Calculated properties

With r2SCAN+rVV10, we obtain for the band of the antisymmetric deformation of CH3 bonded to Si (6 modes per cell) at the reacting site after the step N-H* + SiMe3(NMe2) → N-SiMe3* + HNMe2 on amorphous Si$_3$N$_4$ with 4.3 NH$_2$/nm² and 4.3 NH/nm² (1.2 nm² per periodic cell) (remark: not checked against measurements; one small patch, and a learned potential made the glass; the product may have lower forms) an absolute IR intensity A per cell (E-field perpendicular to the surface) of 5.3 km/mol. Calculations on 4H-SiC (space group P6₃mc) in which S replaces 6.25% of the Si atoms (3.0×10²¹ cm⁻³) (neutral dopant in a periodic supercell, quasi-cubic site with 4 C neighbors, undoped r2SCAN lattice parameters, C$_s$ site symmetry, without SOC) with HSE06 on r2SCAN geometries (remark: not checked against measurements; other states lie between the host-like edges) yield a theoretical Δ(E$_C$ − E$_V$) on doping for the host-like band edges of -0.049 eV and a theoretical minimum filled-to-empty band gap E$_{gap}$ of the doped material across the Brillouin-zone sampling points of 0.808 eV. Calculations on SiH$_3$Br(ads) → SiH$_2$Br(ads) + H(ads) on tetragonal MoSi$_2$(110) (Mo/Si termination) with RPBE//rev-vdW-DF2 (remark: it probably has a faster way to split; the saddle is mainly another motion than the bond's breaking; further bonds break past the saddle) yield a forward barrier E$_a$,fwd, referenced to the adsorbed reactant of 0.55 eV and a transition-state energy referenced to the vapour-phase reactant of -0.32 eV. With r2SCAN+rVV10, we obtain for the etch step *Al + *OH + HCl(g) → *Al-Cl + H2O(g) (HCl turning OH into H2O) on OH/H$_2$O-terminated AlN(0001) (3:1 ratio, all topmost Al sites occupied) (A$_{cell}$ = 1.00 nm²) (remark: not checked against measurements; includes a rearrangement after desorption; other bonds change too; the polar slab has an unscreened field; the surface is metastable, as it has a lower form) a desorption energy E$_{des}$ of the volatile product of 0.27 eV. Calculations on an O atom (bonded to 2 In, 1 Ga and 1 Zn; 2.64 Å from the defect) at an O vacancy (charge +2; the missing O was bonded to 1 In and 2 Ga; nearest metals In at 2.3 Å, Ga at 2.3 Å, Ga at 2.4 Å, In at 2.9 Å and In at 3.4 Å) in a-InGaZnO (In:Ga:Zn = 3:2:1) with r2SCAN (remark: not checked against measurements; a learned potential made the glass; includes a lasting rearrangement of the glass; without the cell's charged background, about 0.2 eV higher per unit of positive charge; with the core hole its sign may differ) yield an O 1s BE shift (initial state only) vs. mean O BE of the defect-free film of 0.75 eV and an O 1s BE shift (initial state only, same atom, defective minus pristine) of 0.80 eV. Calculations on the recoil ejection of HfF from the surface of fluorinated m-HfO$_2$(001) (7.6 bridging F nm⁻²), further modified with 5.7 nm⁻² of O each replaced by 2 F (single trajectory, 7.658 eV kick to the whole HfF group along the outward normal (2 Hf-O and 5 Hf-F surface bonds, Hf 1.61 Å below the topmost atom), 1.06 nm² cell at 0 K, fragment taken as the kicked atoms with the ligands they carried, less any lost on the way) with r2SCAN molecular dynamics (remark: may be off, as the trajectory didn't conserve energy well) yield a surface-ward force on the departing fragment at 242.04 fs of 1.90 eV/Å and a surface-ward force on the departing fragment at 308.03 fs of 0.57 eV/Å. Calculations on Be_i at the 90° As-core Shockley partial in gallium arsenide [F-43m] (Burgers vector 1/6⟨112⟩, line along ⟨110⟩, glide plane (111), core structure: glide set, with the double-period reconstruction, one defect per 16.0 Å of line) with dielectric-dependent r2SCAN hybrid on r2SCAN geometries (remark: the same calculation in r2SCAN missed its lab check in Si; includes the potential of a charged line, which depends on the cell) yield a defect–dislocation binding energy at midgap E$_F$, q = -2 at the core and q = +2 in the bulk, positive for attraction of 2.12 eV. Calculations on a Ga atom (neighbours O at 1.83, 1.84 and 1.86 Å; H at 1.66 Å; nearest metal In at 3.02 Å; 1.66 Å from the defect) at an O vacancy holding one H (charge 0; as H on metal; the missing O was bonded to 2 In, 1 Ga and 1 Zn; nearest metals Ga at 1.8 Å, In at 2.0 Å, In at 2.5 Å, Zn at 2.6 Å and In at 3.2 Å) in InGaZnO$_4$ (amorphous, low density, 5.53 g/cm³) with HSE06 on r2SCAN geometries (remark: not checked against measurements; a learned potential made the glass; this method's Ga and In couplings were 30 to 70% too small in two measured radicals; the isotropic part lacks core polarization; this form is never the stable one in HSE06) yield an a$_{iso}$ for ⁶⁹Ga of 203 MHz, a ⁶⁹Ga hyperfine tensor eigenvalue closest to zero of 189 MHz, a principal value of A(⁶⁹Ga) with the second-largest magnitude of 189 MHz and a ⁶⁹Ga hyperfine coupling A$_{zz}$ (largest-magnitude principal value) of 231 MHz. With r2SCAN+rVV10, we obtain for one triplet O2 molecule in glassy Al$_2$O$_3$ (at one cell's bottleneck, in a ring of 5 Al and 5 O atoms, centred 1.92 Å from the nearest atom of the undisturbed glass, closest contact O to Al 2.14 Å, at the transition state) (remark: a learned potential made the glass; the search can miss sites where the gas takes an electron or reacts; for the intact gas, which may also react with the glass; the gas is partly an ion, which semilocal DFT favours; some of the gas's spin passes to the glass; a lower path may be missing) an overall charge on the molecule by Bader partitioning of -0.54 e, a molecular spin moment ratio μ$_{mol}$/μ$_{free}$ of 0.77, a molecular bond length of 1.277 Å, a greatest distance moved by any atom of the glass of 0.42 Å and a distortion energy of the glass matrix of 1.23 eV. With r2SCAN, we obtain for an unsupported nanowire of diameter 0.74 nm with its axis along [10-10], made of Pd$_2$Al$_3$ [P-3m1] (20 atoms/cell, cell formula Al$_{12}$Pd$_8$, 300 K, I ∥ wire axis, site-projected within atomic spheres) (remark: partly reconstructed from the ideal cut; a lower structure may have been missed) a fraction of the ballistic conductance carried by undercoordinated atoms of 83.0 %. With r2SCAN+rVV10, we obtain for graphene (free-standing) with a six-atom, single-ring hole whose 6 rim atoms each bear one H, plus one Se atom (translocation transition state) (remark: within the noise) a harmonic frequency of the adsorbate's 3rd highest mode (substrate held fixed) of 71 1/cm. Calculations on the reaction AlH(Me-amd)* → Al(Me-amd)* + H* on Al/Ru-terminated RuAl(110) (Me-amd: N,N'-dimethylacetamidinate) with rev-vdW-DF2 (remark: this method puts whole depositions too far uphill) yield an energy of reaction with all species adsorbed separately of 0.15 eV. With G0W0@ωB97X-D3(BJ)//ωB97X-D3(BJ), we obtain for gaseous W(C2Me2)(CO)4 (name: (2-butyne)tetracarbonyltungsten) (remark: not checked against measurements) a binding energy of occupied level 19, counted from the highest, with levels of like energy grouped of 19.1 eV, a binding energy of occupied level 20, counted from the highest, with levels of like energy grouped of 22.0 eV, a binding energy of occupied level 21, counted from the highest, with levels of like energy grouped of 23.8 eV, a binding energy of occupied level 22, counted from the highest, with levels of like energy grouped of 25.2 eV, a binding energy of occupied level 23, counted from the highest, with levels of like energy grouped of 33.9 eV and a binding energy of occupied level 24, counted from the highest, with levels of like energy grouped of 34.7 eV. Calculations on a defect pair of N replacing O and N replacing O in alpha-quartz germania [P3$_1$21] (charge -1, spin 1/2, about C1 symmetry, nucleus: Ge with 1 N at 1.75 Å and 3 O at 1.77 to 1.79 Å, 4.39 Å from the atom with the most spin) with PBEsol on HSE06 geometries (remark: this charge is never the stable one) yield a nuclear quadrupole coupling constant C$_Q$ of ⁷³Ge of 51.7 MHz and a Voronoi atomic spin population ρ of 0.014 electrons. With r2SCAN-D4/SMD//B3LYP-D4, we obtain for H$_2$O$_2$/HCl oxidation of the Ge-Ge bond in Ge(OH)$_3$-GeH$_3$, a cluster model of germanium, in water (+3 explicit H2O, [preassociated etchant] = 1 M, stepwise oxidation) (remark: this method missed its lab check) a G(reactant complex) − G(separated reactants) at 25 °C of 10.4 kJ mol⁻¹, a free energy of TS1 (forming Ge-Cl, breaking Ge-Ge) relative to isolated reactants at 25 °C of 54.6 kJ mol⁻¹, a ΔG(intermediate) vs. separated reactants (bond broken, site left vacant, 25 °C) of 45.2 kJ mol⁻¹, a Gibbs energy of the second transition state relative to the separated reactants (2 Ge-O bonds form, Ge-Cl breaks and O-O breaks, 25 °C) of 78.3 kJ/mol and a product-complex free energy at 25 °C, referenced to the free reactants of -360.7 kJ mol⁻¹. Calculations on a Ga atom (bonded to 4 O; to 5 O without the defect; 2.19 Å from the defect) at an O vacancy with one H 4.1 Å away (charge +1; as H on metal; the missing O was bonded to 3 Ga; the metals nearest to the vacant site are Ga at 2.2 Å, Ga at 2.6 Å, Ga at 2.9 Å, Ga at 3.1 Å and Ga at 3.1 Å) in amorphous In-Ga mixed oxide with a molar In-to-Ga ratio of 1:5 with r2SCAN (remark: such values missed their lab check; a learned potential made the glass) yield a ⁷¹Ga NMR quadrupolar coupling parameter C_Q of -16.0 MHz and a quadrupole asymmetry parameter η of 0.41. With rev-vdW-DF2, we obtain for an ordered monolayer of the amine C18H39N (R-NH2 → RNH2*, R = octadecyl) on clean Ta(110) (4.35 × 10¹⁴ molecules/cm², 1 per cell) (remark: this kind of calculation missed its lab check) a film thickness from the topmost atom of the uncoated substrate to the topmost atom of the monolayer, ignoring hydrogen of 21.3 Å. With RPBE//rev-vdW-DF2, we obtain for the reaction Al(N(CH3)2)2(iPr-amd)* → Al(N(CH3)2)(iPr-amd)* + N(CH3)2* on Al-terminated NiAl(100) (iPr-amd: N,N'-diisopropylacetamidinate) (remark: this method puts whole depositions too far uphill) an energy of reaction with all species adsorbed separately of -0.93 eV. Calculations on amorphous Ga-Zn mixed oxide with a molar Ga-to-Zn ratio of 1:2 (defect-free) with LAK on r2SCAN geometries (remark: such values missed their lab check; a learned potential made the glass) yield a maximum mean magnitude of the ⁶⁷Zn nuclear quadrupole coupling constant C_Q over 7 quenched samples of 26.3 MHz, a 1σ sample-to-sample spread in the mean absolute ⁶⁷Zn quadrupolar coupling constant C_Q across 7 quenched samples of 2.0 MHz, a gallium-71 mean absolute C_Q (average of 7 quenched samples) of 15.2 MHz, a mean size of the quadrupole coupling C_Q of ⁷¹Ga, lowest of 7 quenched samples of 14.0 MHz, an average magnitude of the ⁷¹Ga quadrupole coupling constant C_Q, maximum of 7 quenched samples of 16.9 MHz and a 1σ spread in mean magnitude of C_Q for ⁷¹Ga between 7 independently quenched samples of 1.0 MHz. Calculations on the band of the Sn-Cl stretch of Cl bonded to Sn (one mode per cell) at the reacting site after the step MoO2Cl2 → MoO2Cl* + Cl* on bare rutile SnO2(110) (1.3 nm² cell) with PBEsol (remark: not checked against measurements; the product may have lower forms; less sure, as it couples to atoms that were held; rough, from few k-points) yield an infrared band strength per cell, summed over the two in-plane axes of 6.9 km/mol. Calculations on vacancy-mediated Zn diffusion in platinum dialuminide [Fm-3m] (substitutional on the Al site, paired with V_Al) with optB86b-vdW on r2SCAN geometries (remark: not checked against measurements) yield a vacancy–solute binding energy, positive for attraction of 0.00 eV. Calculations on non-crystalline Ru$_{36}$W$_{24}$C$_{40}$ (melt-quench model, fixed atomic positions) with LDA + Kubo-Greenwood on PBEsol geometries (remark: the same calculation in r2SCAN missed its lab check on glasses; some light atoms bonded to each other; not fully relaxed; a learned potential made the glass) yield a ρ$_0$ of 180 micro-ohm cm. Calculations on sulfur at the [1-10] tilt Σ3 (112) symmetric coincidence-site-lattice grain boundary in BCC W (0.74 nm² per solute atom) with PBEsol (remark: only its sign in r2SCAN was checked against measurements) yield a Rice-Wang change in work of separation per solute atom, solute at its most stable site on either fracture surface (negative if embrittling) of -4.28 eV. Calculations on an In atom (bonded to 5 O; to 6 O without the defect; 3.56 Å from the defect) at an O vacancy holding two H (charge 0; as two H on metals; the missing O was bonded to 3 In; nearest metals In at 1.9 Å, In at 2.1 Å, In at 2.3 Å, In at 3.1 Å and Ga at 3.4 Å) in a-InGaZnO (In:Ga:Zn = 2:1:1) with r2SCAN (remark: not checked against measurements; a learned potential made the glass; with the core hole its sign may differ) yield an In 1s BE shift (initial state only) vs. mean In BE of the defect-free film of 0.40 eV and an In 1s BE shift (initial state only, same atom, defective minus pristine) of 0.02 eV.